First-principles data

According to AFQMC on the volume (with the RPA's size correction), Ag2CuPS4 (I-4) has a bulk modulus by AFQMC of 69 GPa, a volume by AFQMC of 19.92 Å³ per atom and a correction by AFQMC to the volume of 0.0 %.

According to r²SCAN+rVV10, Sn3Sb2Se3 (Pm-3m) has a shear modulus of 23 GPa and a Young's modulus of 61 GPa.